{"formula": "dissociation of adsorbed SiF2I2 into SiFI2* and F* on Si-terminated Mo5Si3(110)", "xc": "r2SCAN+rVV10//rev-vdW-DF2", "remark": "not checked against measurements", "reaction energy relative to isolated adsorbed species, without coadsorbate interactions [eV]": -0.72}
{"formula": "a-InGaZnO4 cooled at a rate of 3 × 10¹² K/s", "case": "O atom (bonded to 1 In, 1 Ga and 1 Zn; 3.52 Å from the defect) at an O vacancy with one H 2.3 Å away (charge -1; as H on metal; the missing O was bonded to 2 In and 1 Ga; the metals nearest to the vacant site are Ga at 1.4 Å, In at 1.8 Å, In at 2.2 Å, Ga at 3.3 Å and Zn at 3.5 Å)", "xc": "r²SCAN", "remark": "not checked against measurements; a learned potential made the glass; metals trap two of the electrons, and in HSE06 such forms are almost never as stable as charge +1; without the cell's charged background, about 0.2 eV higher per unit of positive charge; with the core hole its sign may differ", "initial-state O 1s binding energy relative to the average for oxygen in the defect-free film [eV]": -0.27, "ΔEB(O 1s, initial state) with respect to the same site in the defect-free cell [eV]": 0.05}
{"formula": "c-In2O3", "case": "complex of a substitutional carbon impurity at the oxygen site and a substitutional titanium impurity at the indium site, charge +2, spin 1/2, on the In site with 6 O at a mean 2.19 Å, about C1 symmetry, nucleus: In with 5 O at 2.09 to 2.18 Å, 3.5 Å from the atom with the most spin", "xc": "HSE06", "indium-115 quadrupole coupling constant eQV_zz/h [MHz]": 313, "quadrupolar asymmetry parameter ηQ": 0.23, "Voronoi spin population of the atom [electrons]": 0.004, "integrated s spin density inside the atomic PAW sphere [electrons]": 0.001, "PAW-sphere p spin population of the atom [electrons]": 0.002, "d-projected spin magnetization within the atom's PAW sphere [electrons]": 0.001}
{"formula": "Si-Si bond rupture of SiH2-Si under attack by water (with help from NH3) in aqueous solution, on an edge of a ten-atom cage of silicon with H caps, as on a (100) face (cluster model)", "case": "3 further explicit waters, etchant at 1 mol/L, direct path with no adduct", "xc": "LC-ωPBE-D3(BJ)/SMD//B3LYP-D4", "remark": "this method missed its lab check", "maximum Gibbs energy rise from the reactants or any minimum to a later transition state at 25 °C [kJ/mol]": 80.4, "log10 of the Eyring rate constant per bond (s⁻¹) at 25 °C and 1 M etchant": -1.3}
{"formula": "zinc-blende SiGe", "sg": "F-43m", "case": "tungsten interstitial, an ordered alloy, charge +1, spin 1/2, about C3v symmetry, nucleus: W with 4 Si at 2.44 to 2.52 Å and 6 Ge at 2.79 to 2.87 Å, part of the defect and with the most spin", "xc": "DD-PBE0 on HSE06 geometries", "remark": "transition-metal guests' couplings missed their lab check; sensitive to the k-mesh; much of the isotropic part may be the PAW potential's error; the PAW potential made test molecules' isotropic parts too large; rough, as it's sensitive to the k-mesh; the orbital term is left out, and may be large; the isotropic part lacks core polarization", "¹⁸³W isotropic hyperfine coupling constant [MHz]": -19.7}
{"formula": "model 4 of the SiO2/Si(001) interface", "case": "Si atom (bonded to 1 F at 1.57 Å and 3 O at 1.62 to 1.64 Å; bonded to the added F; 3.8 Å into the amorphous SiO2 from the interface) at a Si dangling bond (backed by three O) with added F (charge 0; 4.0 Å into the amorphous SiO2 from the interface) in a stack", "xc": "PBEsol ΔSCF on HSE06 geometries", "remark": "atoms' shifts narrowly missed their lab check; one small model of the interface; the frozen core made Si's shifts 12% too large in test molecules; includes this model's interface dipole", "Si 2p BE shift (zero at the mean line inside defect-free Si) [eV]": 3.94, "initial-state part of ΔEB(Si 2p) w.r.t. the mean EB of interior sites in the Si with the defect absent [eV]": 1.49, "final-state contribution to the Si 2p core-level shift relative to the mean line inside defect-free Si [eV]": 2.45}
{"formula": "pristine monoclinic HfO2(001)", "case": "As atom (bonded to 3 H, and to Hf of the surface) of intact adsorbed AsH3, coverage 0.95 per nm²", "xc": "HSE06 ΔSCF on r2SCAN+rVV10 geometries", "remark": "its lab check passed, but had no case like this; the surface is metastable, as it has a lower form; its calibration, in a metal, may not carry over", "EB(As 3d5/2) (adsorbate-free surface E_vac = 0, calibrated to one experimental line) [eV]": 48.85}
{"formula": "α-TeO2", "sg": "P4_12_12", "case": "substitutional gold impurity at the tellurium site", "xc": "r²SCAN", "remark": "the spin is unsure", "unpaired-spin count for q = +1": 0.0, "unpaired-spin count for q = -1": 0.0, "unpaired-spin count for q = -2": 1, "unpaired-spin count for q = -3": 0.0, "unpaired-spin count for q = -5": 0.0, "μ_Au in the PAW sphere at defect charge state q = -2 [μB]": 0.49}
{"formula": "C_i near SiO2 on polar-face 4H-SiC (model 3)", "case": "3.6 Å into the 4H-SiC from interface 2, the C face, (000-1), of 4H-SiC against SiO2, bonded to 1 C + 3 Si at charge +2, bonded to 1 C + 3 Si at charge -2", "xc": "HISS", "remark": "one site in one model; includes a wider rearrangement of the stack; its depth differs with its charge; the same calculation in HSE06 missed its lab check", "thermodynamic charge-state transition energy (0/-1) measured from the valence band top of 4H-SiC [eV]": 1.91}
{"formula": "gaseous BClI2", "case": "name: chlorodiiodoborane", "xc": "binary-encounter-Bethe (BEB) theory on G0W0 levels//ωB97X-D3(BJ)", "remark": "not checked against measurements", "ionization rate constant Kiz for Maxwellian electrons at Te = 2 eV [m³/s]": 6.6e-16, "ionization rate constant Kiz for Maxwellian electrons at Te = 3 eV [m³/s]": 5e-15, "ionization rate constant Kiz for Maxwellian electrons at Te = 5 eV [m³/s]": 3e-14, "ionization rate constant Kiz for Maxwellian electrons at Te = 10 eV [m³/s]": 1.3e-13}
{"formula": "GaN", "case": "complex of a substitutional iron impurity at the gallium site and the nitrogen self-interstitial, charge 0, Cs symmetry, local vibrational mode: the highest of 4, mainly a stretch of N-N", "xc": "HSE06 at r2SCAN's lattice", "harmonic vibrational wavenumber [cm^-1]": 1351}
{"formula": "amorphous In-Zn oxide (In:Zn = 1:3)", "case": "O atom (bonded to 3 In and 1 Zn; 2.89 Å from the defect) at an O vacancy (charge +2; the missing O was bonded to 2 In and 2 Zn; nearest metals Zn at 2.3 Å, Zn at 2.4 Å, In at 2.5 Å, In at 2.6 Å and Zn at 2.9 Å)", "xc": "r²SCAN", "remark": "not checked against measurements; a learned potential made the glass; without the cell's charged background, about 0.2 eV higher per unit of positive charge; with the core hole its sign may differ", "initial-state O 1s binding energy relative to the average for oxygen in the defect-free film [eV]": 0.12, "ΔEB(O 1s, initial state) with respect to the same site in the defect-free cell [eV]": 0.06}
{"formula": "hexagonal Al0.75Sc0.25N (layered, basal planes fixed flat) with site occupancies of 2.08% Ca (cation) and 2.08% O (anion)", "case": "stress-free, one quasi-random Al35Sc12CaN47O cell", "xc": "LDA", "remark": "not checked against measurements", "a lattice parameter [Å]": 3.387, "lattice parameter c [Å]": 4.217}
{"formula": "breaking of the In-N bond in a cluster model of InN, InCl2(H2O)-NHIn(OH)2(H2O), on reaction with HF2⁻ in the aqueous phase", "case": "3 further explicit waters, etchant at 1 mol/L, a path on which the metal first binds the new group", "xc": "r2SCAN-D4/SMD//B3LYP-D4", "remark": "this method missed its lab check; includes the metal's uptake of water; the metal may hold too few waters; forms with a further bridge, which can be much lower, were left out", "reactant-complex free energy at 25 °C, referenced to the free reactants [kJ/mol]": -52.1, "Gibbs free energy of the first transition state (In-F bond formation) relative to the separated reactants at 25 °C [kJ/mol]": -31.2, "Gibbs free energy change from the separated reactants to the bond-intact intermediate bearing a new non-water ligand on the metal center at 25 °C [kJ/mol]": -67.5, "G_rel of transition state 2 (H transfer and In–N bond rupture, 25 °C, zero at the isolated reactants) [kJ/mol]": -13.0, "ΔG of the product complex vs. separated reactants (25 °C) [kJ/mol]": -90.2}
{"formula": "Si", "case": "complex of a substitutional gold dopant and a lithium interstitial, net spin 3 μB at charge +1 and 2 μB at charge 0", "xc": "r²SCAN", "remark": "the spin is unsure; this method missed its lab check", "(+/0) level relative to the valence band maximum [eV]": 0.09, "(+/0) level's depth below the conduction band minimum [eV]": 0.68}
{"formula": "monoclinic ZrO2", "case": "substitutional lead impurity at the zirconium site, net spin 0 μB at charge 0 and 1 μB at charge -1", "xc": "r2SCAN + one-dimensional multiphonon theory with HSE06 coupling", "remark": "one charge is never the lowest (negative U); such values missed their lab check badly, and real capture can be far faster", "direct MPE electron capture cross section at 300 K (initial charge 0) [cm²]": 1.8e-15}
{"formula": "amorphous In-Ga-Zn oxide (In:Ga:Zn = 4:1:1)", "case": "O atom (bonded to 3 In; 2.91 Å from the defect) at an O vacancy holding one H (charge +1; as H on metal; the missing O was bonded to 4 In; nearest metals In at 2.1 Å, In at 2.2 Å, In at 2.3 Å, In at 2.8 Å and In at 3.8 Å)", "xc": "r²SCAN", "remark": "such values missed their lab check; a learned potential made the glass", "nuclear quadrupole coupling constant C_Q of ¹⁷O [MHz]": 4.85, "ηQ": 0.66}
{"formula": "aqueous cleavage of the Ti-N bond of Ti(OOH)(OH)2-NHTi(OH)3 (a cluster model of titanium nitride in peroxide) by HF2⁻", "case": "3 further explicit waters, etchant at 1 mol/L, a path on which the metal first binds the new group", "xc": "ωB97M-V/SMD//B3LYP-D4", "remark": "this method missed its lab check; a structure keeps a stray imaginary mode; rough, as its top isn't a saddle; the metal has fewer neighbors than in many solids, so may react far more easily than its film; the metal may hold too few waters; ωB97M-V's barriers on metals are below measured ones; forms with a further bridge, which can be much lower, were left out", "gas-phase electronic contribution to the activation free energy at 25 °C [kJ/mol]": -3.6, "ΔZPE term of the free-energy barrier ΔG‡ at 25 °C [kJ/mol]": -9.1, "thermal enthalpy correction to ΔG‡ (excluding ZPE) at 25 °C [kJ/mol]": -1.2, "activation entropy term −TΔS‡ at 25 °C [kJ/mol]": 2.0}
{"formula": "non-crystalline SiO2 carrying 4.1 OH per nm² of surface", "case": "surface O atom (bonded to Si, and to Ge of the adsorbate; 0.7 Å below the adsorbate-free surface's top heavy atom; one of 2 alike) beside the adsorbed product of the step O-H* + O-GeF3* → (O)2GeF2* + HF (earlier: GeF4 binds at O-H and loses F as HF), coverage 0.69 per nm²", "xc": "PBEsol ΔSCF on r2SCAN+rVV10 geometries", "remark": "its lab check passed, but had no case like this; one small patch, and a learned potential made the glass; the surface is metastable, as it has a lower form; the product may have lower forms", "EB(O 1s) (adsorbate-free surface E_vac = 0, calibrated to one experimental line) [eV]": 538.56, "XPS chemical shift of O 1s from the substrate component [eV]": 0.39}
{"formula": "β-Ga2O3", "sg": "C2/m", "case": "Be on Ga's site next to C on O's site, charge 0, spin 1/2, on the Ga site with 4 O at a mean 1.84 Å and the O site with 3 Ga at a mean 1.87 Å, about C1 symmetry, nucleus: Ga with 4 O at 1.83 to 1.87 Å, 4.75 Å from the atom with the most spin", "xc": "PBEsol on HSE06 geometries", "remark": "this charge is never the stable one", "⁶⁹Ga nuclear quadrupole coupling eQV_zz/h [MHz]": 19.2, "Voronoi spin population of the atom [electrons]": 0.003}
{"formula": "Si2N2O", "sg": "Cmc2_1", "case": "complex of a substitutional fluorine impurity at the oxygen site and antisite nitrogen on the oxygen sublattice, charge +1, spin 1/2, about Cs symmetry, nucleus: O with 2 Si at 1.62 to 1.63 Å, 5.18 Å from the atom with the most spin, mean of 2 alike", "xc": "HSE06", "¹⁷O hyperfine coupling (Axx + Ayy + Azz)/3 [MHz]": -2.18, "anisotropic part b of the ¹⁷O hyperfine interaction (A∥ = a_iso + 2b) [MHz]": -0.39, "electric quadrupole interaction constant eQV_zz/h of O-17 [MHz]": -5.25, "quadrupolar asymmetry parameter ηQ": 0.10, "Voronoi spin population of the atom [electrons]": 0.002, "PAW-sphere p spin population of the atom [electrons]": 0.002}
{"formula": "amorphous Al2O3 with 7.2 F per nm²", "case": "Si atom (bonded to 2 N and 2 C) of intact adsorbed SiMe2(NMe2)2, coverage 0.90 per nm²", "xc": "HSE06 ΔSCF on r2SCAN+rVV10 geometries", "remark": "its lab check passed, but had no case like this; one small patch, and a learned potential made the glass; the surface is metastable, as it has a lower form", "EB(Si 2p3/2) (adsorbate-free surface E_vac = 0, calibrated to one experimental line) [eV]": 108.55}
{"formula": "RhAl", "sg": "Pm-3m", "case": "vacancy-mediated chromium diffusion, on Al's site, paired with a vacancy of Al", "xc": "PBEsol on r2SCAN geometries", "remark": "not checked against measurements; activation energies built on it missed their lab check", "activation energy for migration in three dimensions [eV]": 2.99, "energy of the highest solute–vacancy exchange transition state above the lowest-energy solute–vacancy pair [eV]": 2.99}
{"formula": "splitting of the germanium model compound GeH2(GeH3)-GeH3 at the Ge-Ge bond by the HF2⁻ anion in water", "case": "1 further explicit water, etchant at 1 mol/L, direct path with no adduct", "xc": "LC-ωPBE-D3(BJ)/SMD//B3LYP-D4", "remark": "this method missed its lab check; the change with temperature is unreliable; a lower path may exist; with so few waters the barrier may be far off; ωB97M-V's barriers for Ge and SiGe are far above those from measured etch rates", "log10 of the Eyring rate constant per bond (s⁻¹) at 80 °C and 1 M etchant": -12.0}
{"formula": "In/La co-substituted AlN in the layered hexagonal phase, kept flat, with cation-site fractions of 8.33% and 8.33%, respectively", "case": "stress-free, one quasi-random Al40In4La4N48 cell", "xc": "HSE06 on r2SCAN+rVV10 geometries", "remark": "this method missed its lab check", "calculated band gap (counting any defect levels) [eV]": 3.24}
{"formula": "monolayer HfSe2 on a polar monolayer of α-In2Se3-type Al2Se3", "case": "1×1 on 1×1 cells, the polar layer strained to fit, as the polar layer's dipole switches from away from HfSe2 to toward it", "xc": "HSE06-D3(BJ) on r2SCAN+rVV10 geometries", "remark": "not checked against measurements", "energy difference per unit area (final minus initial) [meV/Å^2]": 0.94, "change in the vacuum electrostatic potential offset V_top − V_bottom [V]": 3.891}
{"formula": "the reaction CH3CH(CH3)NH* → CH3CH(CH3)N* + H* on Ni/Si-terminated NiSi(010) (axes b < a < c)", "xc": "rev-vdW-DF2", "remark": "not checked against measurements", "reaction energy relative to isolated adsorbed species, without coadsorbate interactions [eV]": -0.22}
{"formula": "LiF(100)", "case": "ligand transfer F* + Zn(C2H5)2 → C2H5* + ZnF(C2H5), which hands C2H5 to a top Li atom (originally bonded to 5 F), 1.18 nm² cell", "xc": "rev-vdW-DF2//r2SCAN+rVV10", "remark": "r2SCAN+rVV10 missed its lab check on barriers; a higher saddle may lie on the way; no saddle was found", "overall energy barrier, desorption included (largest energy rise from any state to any later state) [eV]": 2.85}
{"formula": "H elimination from adsorbed SiH3CH3 to adsorbed SiH2CH3 on Si-terminated PtSi(011) (lattice axes b < a < c) carrying 17.7 Pt/nm²", "case": "1.58 nm² cell", "xc": "harmonic transition-state theory on RPBE//rev-vdW-DF2", "remark": "an adsorbed state may be short-lived; no saddle was found on the path", "300 °C reverse rate constant per site at unit coverages, log10(k/s⁻¹)": 6.4}
{"formula": "the aqueous cleavage of the Si-Ge bond of Si(GeH3)(SiH3)(OH)-GeH3 (a cluster model of SiGe) by F⁻", "case": "3 further explicit waters, etchant at 1 mol/L, associative path", "xc": "PBE0-D3(BJ)/SMD//B3LYP-D4", "remark": "this method missed its lab check; the change with temperature is unreliable; ωB97M-V's barriers for Ge and SiGe are far above those from measured etch rates", "log10 of the Eyring rate constant per bond (s⁻¹) at 80 °C and 1 M etchant": 3.7}
{"formula": "HfZrO4", "sg": "Pc", "case": "S on O's site, polar orthorhombic phase, Hf and Zr in alternate (001) planes, charge +3, spin 1/2, on the O site with 2 Hf and 1 Zr at a mean 2.11 Å, about C1 symmetry, nucleus: O with 2 Hf at 2.11 to 2.43 Å and 2 Zr at 2.24 to 2.27 Å, 2.54 Å from the atom with the most spin", "xc": "HSE06", "remark": "this charge is never the stable one", "PAW-sphere p spin population of the atom [electrons]": 0.018}
{"formula": "tantalum at the coincidence-lattice interface of copper (111) with the oxygen-terminated (0001) face of α-quartz SiO2", "case": "substituting on the most open Cu site, one solute atom per 0.66 nm², matched at 4:1 surface cells, rotated by 0°, SiO2 strained by 2.8% and 2.8%", "xc": "r²SCAN", "remark": "not checked against measurements; an idealized interface, with no sites tried inside the SiO2; may depend strongly on the coverage; the solute relaxes over 1 Å off that site", "energy change on moving the solute from a substitutional site in bulk Cu to the segregation site [eV]": -2.93}